DFT results

rev-vdW-DF2 run on PtIrSi2 (#31) finished: density of states within about 0.4 eV of the Fermi level = 0.151 states/eV per atom, shear modulus (Hill average) = 98.97 GPa, Young's modulus (Hill average) = 255.6 GPa
PBE+D3(BJ) run on ZrSSe (#156), two-dimensional crystal, 5 layers thick (remark: doubtful) finished: ionization potential = 5.77 eV
MACE-MPA-0+D3(BJ) (machine-learned potential) run on Bi2Sb2SeSTe4 (#8), two-dimensional crystal, layer count 1 finished: formation energy = -0.16 eV/atom
GGA-PBEsol run on Cu3TaSe3S (R3m) finished: lattice constant a = 7.806 Å, lattice constant c = 9.811 Å